Calculated properties

Q: What does BEEF-vdW give for CsCl-type thallium monochloride?
A: The C33 is 34.8 GPa, the C44 is 4.6 GPa and the C66 is 4.6 GPa.
In experiments on it, the C44 is 7.6 GPa (single crystal).

Task: estimate the HSE result for rhombohedral tetraboron carbide.
Answer: C33 555 GPa, C44 157 GPa and C66 206 GPa